r2SCAN predicts that Zn on Al's site near the interface of amorphous Al2O3 on amorphous In3GaZn2O8 (5.2 Å into the amorphous Al2O3 from interface 1, at a site bonded to 5 O) (remark: one site in one model; the glass itself may hold the carrier; the same calculation in HSE06 missed its lab check) has a thermodynamic charge-state transition energy (0/-1) measured from the valence band top of amorphous In3GaZn2O8 of 0.21 eV. r2SCAN gives Zn on Hf's site near the interface of amorphous HfO2 on amorphous In3GaZn2O8 (2.5 Å into the amorphous HfO2 from interface 2, at a site bonded to 7 O) (remark: one site in one model; a metastable level in HSE06; includes a wider rearrangement of the stack; involves a charge at which the stack's own anions bond to each other; the same calculation in HSE06 missed its lab check) a thermodynamic charge-state transition energy (0/-1) measured from the valence band top of amorphous In3GaZn2O8 of 0.88 eV.